Computed values

formula & case & theory & remark & result \\
\hline
Si(001) with an overlayer of Si$_{4}$O$_{5}$N$_{2}$ & O atom (bonded to 2 Si at 1.61 to 1.68 Å with an angle of 119°; 3.2 Å from the defect's centre; 0.6 Å into the Si from the interface) at a Si dangling bond (backed by three Si, a model of the Pb1 centre) with P in place of the Si (charge 0; 0.9 Å into the Si from the interface) in a stack & HSE06 ΔSCF & atoms' shifts narrowly missed their lab check; one small model of the interface & core-level O 1s binding-energy shift (relative to the same atom without the defect) 0.09 eV \\
Al segregated to the coincidence interface between Ru(0001) and TiN(001) & one solute atom per 1.01 nm², with TiN strained 3.1% and -0.2% to fit a 16:11 surface-cell match at 4.3° rotation & r²SCAN & not checked against measurements; an idealized interface, with no sites tried inside the TiN & segregation energy from a substitutional site in bulk Ru (negative if bound) (most stable site) -0.60 eV \\
amorphous Ga-Zn mixed oxide with a molar Ga-to-Zn ratio of 1:5 & O vacancy with one H 2.4 Å away (charge 0; as H on metal; the missing O was bonded to 1 Ga and 3 Zn; the metals nearest to the vacant site are Ga at 1.7 Å, Zn at 2.1 Å, Zn at 2.1 Å, Zn at 2.5 Å and Ga at 3.2 Å) & LAK on r2SCAN geometries & not checked against measurements; a learned potential made the glass; this form is never the stable one in HSE06 & standard deviation of the whole ESR pattern from In, Ga and H hyperfine splittings 90.0 mT; standard deviation of the whole ESR pattern from In, Ga and H hyperfine splittings (without the nucleus that adds most) 1.1 mT; participation ratio of the spin (as a share of a cell of about 150 atoms) 0.039 \\
thermal ALD of MoSi2 on Mo/Si-terminated tetragonal MoSi2(110) from Mo((CH3)3CN)2(N(CH3)2)2, then Si2H6 & doses: 10 Pa for 2 s then 100 Pa for 10 s, with 5 s purges & a mean-field microkinetic model on optB88-vdW//rev-vdW-DF2 (worse than guessing on published processes) & this model missed its lab check; growth from the precursor alone may be false; the model has no sink for the precursor's carbon, so any that stays limits growth; saturation is unsure, as dense layers rebuild the surface; no growth of MoSi2, with solid Si3N4 favoured; that may be false, as this functional puts deposition too far uphill; not yet steady & net Mo growth per cycle (400 °C) 0.018 atoms/nm²; net Si growth per cycle (400 °C) 0.035 atoms/nm² \\
amorphous In-Ga mixed oxide with a molar In-to-Ga ratio of 1:2 & Ga atom (bonded to 4 O; to 5 O without the defect; 2.19 Å from the defect) at an O vacancy holding one H (charge +1; as H on metal; the missing O was bonded to 3 Ga; nearest metals Ga at 1.7 Å, Ga at 1.9 Å, Ga at 2.2 Å, In at 3.2 Å and Ga at 3.7 Å) & r²SCAN & not checked against measurements; a learned potential made the glass; includes a lasting rearrangement of the glass; without the cell's charged background, about 0.2 eV higher per unit of positive charge; with the core hole its sign may differ & initial-state Ga 1s binding-energy shift (relative to its element's mean in the defect-free film) 0.33 eV; initial-state Ga 1s binding-energy shift (relative to the same atom without the defect) 0.46 eV \\
the aqueous cleavage of the Si-Si bond of Si(SiH3)F2-SiH3 (a cluster model of silicon) by F⁻ & 4 further explicit waters, etchant at 1 mol/L, associative path & PBE0-D3(BJ)/SMD//B3LYP-D4 & this method missed its lab check & Gibbs energy of the reactant complex relative to the separated reactants (25 °C) 31.0 kJ/mol; Gibbs energy of the first intermediate relative to the separated reactants (adduct, 25 °C) -8.1 kJ/mol; Gibbs energy of the second intermediate relative to the separated reactants (with the bond broken and a new group on the center, 25 °C) 56.8 kJ/mol; Gibbs energy of the third transition state relative to the separated reactants (Si-O forms and 2 H transfers, 25 °C) 52.8 kJ/mol; Gibbs energy of the product complex relative to the separated reactants (25 °C) -109.3 kJ/mol \\
fluorinated (111) facet of bixbyite In$_{2}$O$_{3}$ carrying 3.4 F per square nanometre & ligand transfer F* + SnCl4 → Cl* + SnFCl3, which hands Cl to a top In atom (originally bonded to 3 O and 3 F), A = 1.78 nm² per surface cell & ωB97M-V//r2SCAN+rVV10 & not checked against measurements; the reagent may bind far more strongly at the surface's O & adsorption energy before reaction (negative if bound) -1.96 eV \\
m-HfO$_{2}$ & tantalum-for-hafnium substitution adjacent to a barium-for-hafnium substitution, charge -1, atom: Ta with 7 O at 1.90 to 2.27 Å, part of the defect & PBEsol ΔSCF on r2SCAN geometries & such values missed their lab check, which had only other elements; the frozen core may make Ta's shifts 10 to 20% too large & core-level Ta 4f binding-energy shift (relative to Ta on Hf's site at charge +1) -0.70 eV \\